CsK<sub>2</sub>As<sub>7</sub>P<sub>4</sub> (P-1) by HSE06 with spin-orbit coupling -> ΔE<sub>g</sub> (smallest vertical gap minus band gap, HSE06 with SOC) 0.08 eV, HSE06 band gap reduction due to spin-orbit coupling 0.00 eV
FrLaO2 (P63/mmc) by HSE06 with spin-orbit coupling -> ΔE<sub>g</sub> (smallest vertical gap minus band gap, HSE06 with SOC) 0.00 eV, HSE06 band gap reduction due to spin-orbit coupling 0.10 eV
CdAl<sub>2</sub>SiAs<sub>4</sub> (I-42m) by HSE06 with spin-orbit coupling -> ΔE<sub>g</sub> (smallest vertical gap minus band gap, HSE06 with SOC) 0.01 eV, HSE06 band gap reduction due to spin-orbit coupling 0.10 eV
Hg<sub>2</sub>Mo<sub>4</sub>Te<sub>3</sub>Se<sub>5</sub> (Pm) by HSE06 with spin-orbit coupling -> ΔE<sub>g</sub> (smallest vertical gap minus band gap, HSE06 with SOC) 0.19 eV, HSE06 band gap reduction due to spin-orbit coupling 0.02 eV
AuSiP (R3m) by HSE06 with spin-orbit coupling -> ΔE<sub>g</sub> (smallest vertical gap minus band gap, HSE06 with SOC) 0.08 eV, HSE06 band gap reduction due to spin-orbit coupling 0.04 eV
Na3AsSe4 (I-43m) by HSE06 with spin-orbit coupling -> ΔE<sub>g</sub> (smallest vertical gap minus band gap, HSE06 with SOC) 0.00 eV, HSE06 band gap reduction due to spin-orbit coupling 0.06 eV
K<sub>2</sub>Be<sub>2</sub>TeS<sub>4</sub> (C2/m) by HSE06 with spin-orbit coupling -> ΔE<sub>g</sub> (smallest vertical gap minus band gap, HSE06 with SOC) 0.12 eV, HSE06 band gap reduction due to spin-orbit coupling 0.02 eV
rock-salt lanthanum mononitride by HSE06 with spin-orbit coupling -> ΔE<sub>g</sub> (smallest vertical gap minus band gap, HSE06 with SOC) 0.00 eV, HSE06 band gap reduction due to spin-orbit coupling 0.13 eV
Hg2TiTe4 (I-4) by HSE06 with spin-orbit coupling -> ΔE<sub>g</sub> (smallest vertical gap minus band gap, HSE06 with SOC) 0.60 eV, HSE06 band gap reduction due to spin-orbit coupling 0.09 eV
La2SnS4 (Cc) by HSE06 with spin-orbit coupling -> ΔE<sub>g</sub> (smallest vertical gap minus band gap, HSE06 with SOC) 0.22 eV, HSE06 band gap reduction due to spin-orbit coupling 0.02 eV
ZnGa<sub>2</sub>SiP<sub>4</sub> (I-42m) by HSE06 with spin-orbit coupling -> ΔE<sub>g</sub> (smallest vertical gap minus band gap, HSE06 with SOC) 0.00 eV, HSE06 band gap reduction due to spin-orbit coupling 0.02 eV
silver monobromide (P4/nmm) by HSE06 with spin-orbit coupling -> ΔE<sub>g</sub> (smallest vertical gap minus band gap, HSE06 with SOC) 0.00 eV, HSE06 band gap reduction due to spin-orbit coupling 0.13 eV
Hg2SiTe4 (I-4) by HSE06 with spin-orbit coupling -> ΔE<sub>g</sub> (smallest vertical gap minus band gap, HSE06 with SOC) 0.00 eV, HSE06 band gap reduction due to spin-orbit coupling 0.29 eV
NaSnTeI (Pmm2) by HSE06 with spin-orbit coupling -> ΔE<sub>g</sub> (smallest vertical gap minus band gap, HSE06 with SOC) 0.00 eV, HSE06 band gap reduction due to spin-orbit coupling 0.22 eV
cadmium tin telluride CdSn<sub>4</sub>Te<sub>5</sub> (P3m1) by HSE06 with spin-orbit coupling -> ΔE<sub>g</sub> (smallest vertical gap minus band gap, HSE06 with SOC) 0.00 eV, HSE06 band gap reduction due to spin-orbit coupling 0.17 eV